With r²SCAN on HSE06 geometries, we obtain for Ba on Hf's site next to interstitial Cu in monoclinic HfO2 [P21/c] (charge 0, spin 1/2, about C1 symmetry, nucleus: Hf with 7 O at 2.06 to 2.22 Å and 1 Cu at 2.55 Å, 2.55 Å from the atom with the most spin) (remark: hardly checked against measurements for such a metal; the isotropic part lacks core polarization) an isotropic ¹⁷⁷Hf hyperfine coupling a of -6.15 MHz and an axial ¹⁷⁷Hf hyperfine coupling b (A∥ = a + 2b) of -0.31 MHz. With HSE06, we obtain for W on Hf's site next to Y on Hf's site in HfZrO4 [Pc] (polar orthorhombic phase, Hf and Zr in alternate (001) planes, charge 0, spin 1/2, about C1 symmetry, nucleus: Hf with 7 O at 2.08 to 2.22 Å, 3.75 Å from the atom with the most spin) (remark: hardly checked against measurements for such a metal; the isotropic part lacks core polarization) an isotropic ¹⁷⁷Hf hyperfine coupling a of 1.62 MHz and an axial ¹⁷⁷Hf hyperfine coupling b (A∥ = a + 2b) of 0.25 MHz.